## alpha-quartz SiO2, +0.5% equibiaxial strain in (0001)
r²SCAN results
remark: doubtful: the differences between the cells may be largely numerical noise or rounding
direction-averaged hole mass m_h (harmonic mean): 3.247 m0

## In3Ga3Al2N8 in Cm, -1.5% biaxial strain in the (100) plane
GGA-PBE results
direction-averaged hole mass m_h (harmonic mean): 0.411 m0
total energy per atom referenced to zero strain: 5.985 meV/atom
average in-plane stress (tensile positive): -5.033 GPa

## Mg5ZnO6 in C2/m, -1% biaxial strain in the (001) plane
AM05 results
remark: doubtful
direction-averaged hole mass m_h (harmonic mean): 1.496 m0

## monoclinic WMo3S4Se4 in Pm
GFN1-xTB (tight binding) results
remark: doubtful: it relaxed to a cell whose proportions differ from the given one's by over 8%
direction-averaged hole mass m_h (harmonic mean): 0.980 m0

## monoclinic Zn2Ge2AsP3 in C2, pressure: 6 GPa
PBE+D3 results
direction-averaged hole mass m_h (harmonic mean): 0.198 m0

## rhombohedral La2PbZrO6 (lanthanum lead zirconium oxide) in R32
GGA-PBEsol results
direction-averaged hole mass m_h (harmonic mean): 2.094 m0

## monoclinic YScGaN3 (yttrium scandium gallium nitride) in C2/m, lattice fixed to that of YScAlN3
optB88-vdW results
direction-averaged hole mass m_h (harmonic mean): 0.451 m0

## orthorhombic Sr2HfZrO6 (strontium hafnium zirconium oxide) in Pmma
GGA-PBEsol results
remark: doubtful
direction-averaged hole mass m_h (harmonic mean): 2.250 m0

## trigonal Mo2S3Te in P3m1, -3% equibiaxial strain in (0001)
GLLB-SC results
remark: doubtful
direction-averaged hole mass m_h (harmonic mean): 1.066 m0

## trigonal Lu2Ge2O5 in P-3m1, pressure: 2 GPa
GGA-PBEsol results
direction-averaged hole mass m_h (harmonic mean): 1.476 m0

## rhombohedral BaSr2P2O8 in R-3m, +3% equibiaxial strain in (0001)
GGA-PBE results
direction-averaged hole mass m_h (harmonic mean): 2.198 m0
total energy per atom referenced to zero strain: 10.04 meV/atom
average in-plane stress (tensile positive): 3.938 GPa

## rhombohedral SnSi11 (tin silicide) in R3
GFN1-xTB (tight binding) results
direction-averaged hole mass m_h (harmonic mean): 0.332 m0
Hill shear modulus: 42.07 GPa
VRH Young's modulus: 108.0 GPa
elastic stiffness coefficient c11: 146.2 GPa
elastic stiffness coefficient c12: 55.33 GPa

## trigonal InGa2N3 (indium gallium nitride) in P3m1, +3% equibiaxial strain in (0001)
GLLB-SC results
direction-averaged hole mass m_h (harmonic mean): 0.500 m0

## AuCu2I3 in P3m1, -1.2% uniaxial strain along [11-20]
PBE+D3(BJ) results
remark: doubtful: the differences between the cells may be largely numerical noise or rounding
direction-averaged hole mass m_h (harmonic mean): 0.359 m0

## trigonal CdZnTe2 (cadmium zinc telluride) in P3m1, -0.75% equibiaxial strain in (0001)
GGA-PBE results
direction-averaged hole mass m_h (harmonic mean): 0.176 m0
total energy per atom referenced to zero strain: 1.027 meV/atom
average in-plane stress (tensile positive): -0.574 GPa

## cubic KLaTi2O6 (potassium lanthanum titanium oxide) in Fm-3m, lattice fixed to that of KLaHf2O6
GGA-PBE results
remark: doubtful
direction-averaged hole mass m_h (harmonic mean): 1.427 m0

## orthorhombic SiSe2 in Ibam
LDA results
remark: doubtful: it relaxed to a cell whose proportions differ from the given one's by over 8%
direction-averaged hole mass m_h (harmonic mean): 1.097 m0

## MoSeS in P-6m2
RPBE results
direction-averaged hole mass m_h (harmonic mean): 0.876 m0

## monoclinic Cd2STe in Cm
r2SCAN+rVV10 results
direction-averaged hole mass m_h (harmonic mean): 0.267 m0

## cubic Na3GaF6 (sodium gallium fluoride) in Fm-3m
r²SCAN results
remark: doubtful
direction-averaged hole mass m_h (harmonic mean): 3.244 m0

## monoclinic InAl3O6 (indium aluminum oxide) in Cm, -1.6% equibiaxial strain in (001)
GGA-PBEsol results
remark: doubtful
direction-averaged hole mass m_h (harmonic mean): 2.392 m0

## hexagonal Cs2Zn3N2Te in P6/mmm
LDA results
remark: doubtful
direction-averaged hole mass m_h (harmonic mean): 0.584 m0

## orthorhombic Zn4HgTe5 (zinc mercury telluride) in Imm2
GGA-PBE results
direction-averaged hole mass m_h (harmonic mean): 0.134 m0
Hill shear modulus: 20.12 GPa
VRH Young's modulus: 52.01 GPa
ν_H: 0.293
v_L (polycrystal): 3.404 km s⁻¹

## orthorhombic Pb3ZrTi2O9 (lead zirconium titanium oxide) in Pmm2, (001) in-plane biaxial strain of +2%, no out-of-plane cell relaxation
GGA-PBEsol results
remark: doubtful
direction-averaged hole mass m_h (harmonic mean): 0.559 m0

## BAlN2 in P3m1
GGA-PBE results
direction-averaged hole mass m_h (harmonic mean): 0.912 m0

## hexagonal RbGaSiO4 in P6_3, lattice fixed to that of RbAlSiO4
GGA-PBE results
remark: doubtful
direction-averaged hole mass m_h (harmonic mean): 2.696 m0

## monoclinic In4Ga4P5As3 in Cm, ε = +1.6% along [010], all other strain components zero
PBE+D3(BJ) results
direction-averaged hole mass m_h (harmonic mean): 0.090 m0
total energy per atom referenced to zero strain: 2.299 meV/atom
tension-positive uniaxial stress: 1.877 GPa

## orthorhombic SiGe in Imm2, +0.5% equibiaxial strain in (010)
GGA-PBEsol results
direction-averaged hole mass m_h (harmonic mean): 0.141 m0
total energy per atom referenced to zero strain: 0.557 meV/atom
average in-plane stress (tensile positive): 0.915 GPa

## LuAl2GaO6 in R3
GGA-PBEsol results
remark: doubtful
direction-averaged hole mass m_h (harmonic mean): 2.013 m0

## monoclinic ScInSi2O7 in C2/c
GGA-PBEsol results
remark: doubtful
direction-averaged hole mass m_h (harmonic mean): 2.641 m0

## K2AgBi in Cmcm, +0.75% uniaxial strain along [100]
GLLB-SC results
remark: doubtful
direction-averaged hole mass m_h (harmonic mean): 1.710 m0

## trigonal MnZn4S5 (manganese zinc sulfide) in P3m1
GGA-PBE results
direction-averaged hole mass m_h (harmonic mean): 0.659 m0
maximum local spin moment: 4.296 μ_B